Calculated properties

Q: What does ωB97M-V/SMD//B3LYP-D4 give for the aqueous oxidation of the Si-Si bond of SiH2(OH)-SiH2CH3 (a cluster model of carbon-doped silicon) by peracetic acid (microsolvated by 3 additional H2O, c(etchant) = 1 mol/L, oxidation in multiple steps) (remark: this method missed its lab check)?
A: The contribution of the gas-phase electronic energy to Δ‡G at T = 25 °C is 34.4 kJ mol⁻¹, the continuum solvation component of the Gibbs free energy barrier at 25 °C is -12.8 kJ mol⁻¹, the ZPE correction to the activation free energy at 25 °C is 3.5 kJ mol⁻¹, the thermal enthalpy contribution to ΔG‡ at 25 °C is 2.6 kJ mol⁻¹ and the ΔG‡ − ΔH‡ at 25 °C (entropic term, −TΔS‡) is 46.6 kJ mol⁻¹.

Q: What does transition-state theory on rev-vdW-DF2//r2SCAN+rVV10 give for the reaction O-H* + B2H6 → O-BH2* + BH3* + H2 (with further changes of bonds) on OH-terminated amorphous SiO₂ (4.1 OH nm⁻²) (1.45 nm² supercell, gas pressure 10 Pa) (remark: this method missed its lab check on sticking probabilities; one patch of a glass that a learned potential made; other bonds change too; the slab has a lower form)?
A: The log₁₀ of the net reaction rate per surface site (s⁻¹) at 150 °C, side reactions ignored is -6.2, the log₁₀ of the net reaction rate per surface site (s⁻¹) at 250 °C, side reactions ignored is -4.8, the log₁₀ of the net reaction rate per surface site (s⁻¹) at 350 °C, side reactions ignored is -3.9 and the log₁₀ of the net reaction rate per surface site (s⁻¹) at 450 °C, side reactions ignored is -3.2.

Task: estimate the ωB97X-D3(BJ) result for the transition state of the gas-phase oxygen transfer Co(CO)3 + N2O → CoO(CO)3 + N2 (doublet path, step 1 of 2) (remark: spin-contaminated).
Answer: d(N–O) for the bond broken by the reaction 1.33 angstrom, bond order (Mayer) of the N–O bond broken on going from reactants to products 1.15, Co-O bond distance (bond that forms during the reaction) 2.03 angstrom and Mayer bond order (MBO) of the Co–O bond created during the reaction 0.49

Task: estimate the r2SCAN+rVV10 result for a polar o-phase (Pca21) HfO₂ (101) film with 8 layers of metal ions and vacuum on both sides (top and bottom surfaces each with 3 adsorbed H₂O per 36 Å² cell, polar direction c) (remark: not checked against measurements; it may have no barrier to the lower form; only metastable).
Answer: polar displacement in the middle of the film as a fraction of the bulk value, along the bulk displacement direction 58 %, magnitude of the in-plane cation–anion polar displacement at the film center 0.172 angstrom and mid-film polar displacement δz (cations relative to anions, z toward the positive face) 0.067 angstrom

Task: estimate the HSE06 result for F on O's site next to O on N's site in Si2N2O [Cmc21] (in its lowest form at each charge) (remark: the pair may not be bound; not checked against measurements).
Answer: change in defect formation energy at -1.5% volumetric strain under hydrostatic deformation, charge state +2, Fermi level at the VBM -75 meV, change in defect formation energy at +1.5% volumetric strain under hydrostatic deformation, charge state +2, Fermi level at the VBM 53 meV, strain-induced shift in formation energy under -2% in-plane biaxial strain on (001), q = +2, EF = E_VBM -267 meV, strain-induced shift in formation energy under +2% in-plane biaxial strain on (001), q = +2, EF = E_VBM 77 meV, strain-induced shift in formation energy for charge state q = +2 with EF at the valence band maximum, uniaxial stress along [100], ε = -1% -75 meV and strain-induced shift in formation energy for charge state q = +2 with EF at the valence band maximum, uniaxial stress along [100], ε = +1% 71 meV

Q: What does harmonic transition-state theory on RPBE//rev-vdW-DF2 give for the splitting of an adsorbed C₂H₄ molecule into 2 CH₂ adspecies on Al/Rh-terminated RhAl(110)?
A: The log10(kf/s⁻¹) at 200 °C is -8.3, the log10(kf/s⁻¹) at 300 °C is -4.7, the log10(kf/s⁻¹) at 400 °C is -2.1, the log10 of the reverse reaction rate per site in s⁻¹ at unit coverages and 300 °C is 7.4 and the log10 of the reactive sticking coefficient at 300 °C is -17.3.

Task: estimate the r2SCAN molecular dynamics result for the recoil ejection of GeH2 from the surface of hydrogen-terminated Si₀.₅Ge₀.₅ (100)-(2×1) with singly capped dimer atoms, modified by adding 1.6 × 10¹⁴ cm⁻² of HF (kick along the outward normal to the group GeH2 as a whole, which has 1 Ge-Ge and 1 Ge-Si bonds to the surface and whose Ge lies 1.34 Å below the highest atom, 1.22 nm² cell at 0 K, one trajectory after a recoil of 5.498 eV).
Answer: maximum restoring force on GeH₂ 3.21 eV/Å, Δz of GeH₂ at F_max 1.06 angstrom, GeH₂ exit angle relative to the normal as it clears the surface 4 degrees, lateral kinetic energy of GeH₂ as it clears the surface 0.00 eV, rovibrational kinetic energy of GeH₂ as it clears the surface 0.03 eV and lattice kinetic energy as the departing GeH₂ clears the slab 0.82 eV

Task: estimate the RPBE-D3(0) on r2SCAN+rVV10 geometries result for one F atom on free-standing graphene with a single C vacancy (remark: barely checked against measurements).
Answer: binding energy at the most stable site (relative to the free atom, positive if bound) 4.61 eV and energy relative to ½ F2 (at its deepest site) -3.63 eV

Q: What does LDA give for Si-doped m-Hf₀.₅Zr₀.₅O₂ (P21/c), 6.25 cat% Si (film constrained in plane to the (001) net of the polar phase, biaxially strained by -1%, own lowest-energy orientation, alloy modeled by one Hf₁₅Zr₁₅Si₂O₆₄ SQS) (remark: not checked against measurements; the monoclinic phase is strongly distorted)?
A: The pseudocubic lattice parameter, shortest axis is 4.929 angstrom, the intermediate axis length of the pseudocubic unit cell is 5.174 angstrom and the longest pseudocubic axis is 5.319 angstrom.

Task: estimate the scalar-relativistic PBE0 result for the isolated neutral O–Y diatomic system (lowest state found, E(AB) − E(A) − E(B)) (remark: not checked against measurements).
Answer: interatomic potential energy U(r) at r = 0.15 Å 10303.3 eV, interatomic potential energy U(r) at r = 0.2 Å 6035.9 eV, interatomic potential energy U(r) at r = 0.25 Å 3855.1 eV, interatomic potential energy U(r) at r = 0.3 Å 2539.2 eV, interatomic potential energy U(r) at r = 0.35 Å 1729.0 eV and interatomic potential energy U(r) at r = 0.4 Å 1216.6 eV

Task: estimate the ωB97M-V//ωB97X-D3(BJ) result for the gas-phase dissociative ionization e⁻ + MoCl5(NHMe) → MoCl4(NHMe) + Cl⁺ + 2 e⁻ (remark: not checked against measurements).
Answer: thermochemical threshold Eth(0 K) 13.98 eV

Q: What does RPBE ΔSCF on r2SCAN+rVV10 geometries give for a surface Ti atom (bonded to 4 N, and to N of the adsorbate; 0.2 Å below the adsorbate-free surface's top heavy atom; one of 2 alike) beside adsorbed atomic N on clean TiN(100) (at a coverage of 0.86/nm²) (remark: its lab check passed, but had no case like this; a bond of the surface opens)?
A: The ΔBE(Ti 2p3/2) vs. the substrate peak is -0.10 eV.